According to r²SCAN molecular dynamics, the N primary knock-on atom (PKA) in boron nitride (BN) (hexagonal BN structure, atom with 3 B neighbours, 192 atoms at 0 K, lattice from r2SCAN+rVV10, recoil direction [0 -1 1 0.32] (63° from a bond), passing 1.2 Å from the B atom 2.6 Å along the path) (remark: not checked against measurements; from the kinematics of one head-on collision with a free atom) has a kinematic threshold energy E_th of incident Xe ions for any lasting lattice damage of 68.0 eV and a threshold electron energy for any lasting knock-on damage of 134 keV.